{"formula": "Rb4PCl", "sg": "Pmn21, orthorhombic", "xc": "DFT (PBEsol)", "mean atomic volume [Å^3/atom]": 40}
{"formula": "InGaSe2", "sg": "P63mc", "case": "sheet, 2 layers", "xc": "r2SCAN+D3(BJ)", "theoretical band-gap energy [eV]": 1.4}
{"formula": "W2NbS4Se2", "sg": "Cm, monoclinic", "case": "chlorine-for-sulfur substitution (Cl_{S}) (site 3 of 4), 25% Cl", "xc": "DFT (PBE)", "remark": "doubtful: the average over energy may be far from the value at the Fermi level itself, and can even change the other way", "D(E) averaged from about 0.4 eV below to about 0.4 eV above EF [states/eV per atom]": 0.025}
{"formula": "In4Al3GaS3Se5", "sg": "Pm", "xc": "PET-OMAD-S+D3(BJ) (machine-learned potential)", "G_VRH [GPa]": 17.56, "modulus of elasticity (Hill average) [GPa]": 45.32, "frequency of the highest optical mode at Γ in the computed cell [cm^-1]": 400.0, "enthalpy of mixing ΔH_mix from the Pm end members In4Ga4S3Se5 and In4Al4S3Se5 [meV atom⁻¹]": -11.91, "Poisson's ratio (Voigt–Reuss–Hill average)": 0.290}
{"formula": "GaAlO3", "sg": "R3c, rhombohedral", "case": "(11-20) surface plane, 7.3 Å film", "xc": "SevenNet-l3i5 (machine-learned potential)", "surface energy per unit area [J m-2]": 1.5}
{"formula": "SnO", "case": "fluorine-for-oxygen substitution (F_{O}) in a sheet, 1 in 18", "xc": "DFT (PBEsol)", "electron work function [eV]": 2.8}
{"formula": "Nb6O3SiC2", "sg": "C2, monoclinic", "xc": "DFT (PBEsol)", "bulk modulus K [GPa]": 251}
{"formula": "gamma-Ge3N4", "sg": "Fd-3m, cubic", "xc": "DFT (PBEsol)", "mean atomic volume [Å^3/atom]": 10}
{"formula": "L12 PtNi3", "sg": "Pm-3m", "case": "(111) surface, 6.3 Å film", "xc": "SevenNet-l3i5 (machine-learned potential)", "surface energy per unit area [J m-2]": 2.0}
{"formula": "YInAlN3", "sg": "P3m1, trigonal", "case": "carbon-for-nitrogen substitution (C_{N}) (next to 3 Al and 3 Y), 1 in 12", "xc": "DFT (PBE)", "substitutional energy [eV]": 3.4}
{"formula": "InGa2Sb3", "sg": "P3m1, trigonal", "xc": "PET-OMat-S (machine-learned potential)", "lowest zone-centre optic mode frequency (negative when imaginary) [cm^-1]": 30.80}
{"formula": "Ti4CN3", "sg": "P4/mmm, tetragonal", "case": "neutral vacant titanium site (Va_{Ti}) (next to 4 C and 2 N), 32-atom cell, from the pure elements", "xc": "DFT (PBE)", "remark": "doubtful: it includes the strain energy of another functional's geometry", "E_form [eV]": 5.6}
{"formula": "FeCo2Ni", "sg": "P4/mmm", "xc": "DFT (PBE)", "remark": "doubtful: it includes the strain energy of another functional's geometry", "heat of formation [eV per atom]": 0.0}
{"formula": "SrY2B2O7", "sg": "R32, rhombohedral", "xc": "DFT (PBE)", "theoretical band-gap energy [eV]": 4.0}
{"formula": "B20 NiSi", "case": "(001) surface plane, 8.9 Å film", "xc": "DFT (PBEsol)", "electron work function [eV]": 4.8, "observed": "NiSi (Pnma): work function = 4.84 eV"}
{"formula": "CsFe2As2", "sg": "I4/mmm", "case": "(101) surface, 7.2 Å film", "xc": "DFT (PBE)", "net spin moment [μ_B/atom]": 0.6}
{"formula": "GeSi4C4Sn", "sg": "R3m, rhombohedral", "xc": "PET-OMat-S (machine-learned potential)", "bulk modulus K [GPa]": 142}
{"formula": "YBiAlGaO6", "sg": "R3", "xc": "MACE-MPA-0 (machine-learned potential)", "mean atomic volume [Å^3/atom]": 12}
{"formula": "In2AlAs3", "sg": "I-4m2, tetragonal", "case": "(100) surface plane, 6.3 Å film", "xc": "DFT (PBEsol)", "average nearest-neighbor distance ⟨dNN⟩ [angstrom]": 2.550, "extent of the slab's atomic coordinates along the surface normal [angstrom]": 4.824, "minimum distance between any two atoms [angstrom]": 2.453}
{"formula": "anatase-type ZrO2", "case": "(110) surface plane, 4.2 Å film", "xc": "DFT (PBEsol)", "theoretical band-gap energy [eV]": 2.8, "observed": "bulk ZrO2 (phase not stated): band gap = 5.6 eV"}
{"formula": "Li2Ga", "sg": "Cmcm", "case": "(010) surface, 4.7 Å film", "xc": "PET-OMAD-S (machine-learned potential)", "surface energy per unit area [J m-2]": 1.0}
{"formula": "CuCoMnNi", "sg": "P4mm, tetragonal", "xc": "DFT (PBE)", "cell length a [angstrom]": 2.894, "lattice constant c [angstrom]": 5.460, "ρ_calc [g/cc]": 8.576, "average nearest-neighbor distance ⟨dNN⟩ [angstrom]": 2.441, "average distance from Cu to its 8 nearest neighbors [angstrom]": 2.482}
{"formula": "PbSi7", "sg": "R3m", "xc": "r2SCAN+SOC", "theoretical band-gap energy [eV]": 0.0}
{"formula": "Nb", "sg": "Im-3m", "xc": "DFT (PBE)", "D(E) averaged from about 0.2 eV below to about 0.2 eV above EF [states/eV per atom]": 1.487, "average band velocity magnitude at EF [10⁵ m/s]": 5.707}